## Al1 As6 In5 [Pm]
DFT (r2SCAN) results
cell parameter a: 7.392 Å
unit-cell parameter b: 4.266 Å
unit-cell parameter c: 10.45 Å